Calculated properties

| crystal | symmetry | system | method | remark | result |
|---|---|---|---|---|---|
| Zn2Sn2BiAsSb2 | P1 | [001] axis strained uniaxially by -2.4% | GGA-PBEsol | - | density of states within about 0.2 eV of the Fermi energy 0.043 states/eV per atom; elastic strain energy 3.522 meV atom⁻¹; applied uniaxial stress (σ > 0 for tension) -1.489 GPa |
| YAgSe2 | P-42_1m | - | SevenNet-0 (machine-learned potential) | without LO-TO splitting | highest optical phonon frequency at Γ 177 1/cm |
| CdHg2ZnS4 | Fmm2 | - | r²SCAN | - | mean atomic volume 24.1 Å³/atom |
| SnPtS3Te | P3m1 | +1.6% uniaxial strain along [11-20] | TPSS | - | density of states within about 0.2 eV of the Fermi energy 0.237 states/eV per atom |
| Al5GaP5As | Pmm2 | - | r²SCAN | - | E_form -0.69 eV/atom |
| SnSe2 | Pbca | - | BLYP | - | density of states within about 0.4 eV of the Fermi energy 0.292 states/eV per atom |
| SrCaBeP2 | Cmc2_1 | - | r²SCAN | - | mean atomic volume 22.0 Å³/atom |
| C7H8N4Te | P2_1 | (010) biaxial strain, ε = -1% | HSE06+D3 | doubtful | average electron effective mass 4.57 m₀ |
| ZnCu3S4 | P-43m | - | SCAN | - | density of states within about 0.2 eV of the Fermi energy 0.663 states/eV per atom |
| CdV2S6 | C2/m | - | rev-vdW-DF2 | doubtful | density of states within about 0.2 eV of the Fermi energy 0.432 states/eV per atom |
| CeIr3B | Pm-3m | (001) biaxial strain, ε = -2.4% | GGA-PBEsol | - | largest on-site spin moment 0.079 μ_B; elastic strain energy 24.13 meV atom⁻¹; mean biaxial stress (tension positive) -11.06 GPa |
| AgCuBi2O2S2 | P-4m2 | - | r2SCAN+D3(BJ) | - | threshold energy for strong absorption (10 per micrometer) 2.026 eV; reflectance R at λ = 589 nm 35.13 %; 589 nm refractive index 3.806; imaginary part of the refractive index at 589 nm 0.608; 193 nm refractive index 2.172; imaginary part of the refractive index at 193 nm 2.086 |
| tin ditelluride (SnTe2) | Pa-3 | (111) biaxial strain, ε = -3% | r²SCAN | - | lattice constant a 7.571 angstrom; D_calc 5.744 g/cm3; mean NN distance 2.904 angstrom; shortest bond length from Sn to its first coordination sphere 3.142 angstrom; longest Sn–neighbour distance in the first coordination sphere 3.220 angstrom; strain component in the direction normal to (111) 4.634 % |
| Ba2CdH6 | I4/mmm | - | TPSSh | - | mean atomic volume 14.6 Å³/atom |
| Ti2CoCu | P4/mmm | on the lattice of Ti2CoAu | r²SCAN | doubtful | calculated bandgap energy 0.00 eV |
| GaBiSe2Te | P3m1 | (0001) biaxial strain, ε = +1.6% | PBEsol+D3(BJ) | - | density of states within about 0.2 eV of the Fermi energy 0.076 states/eV per atom |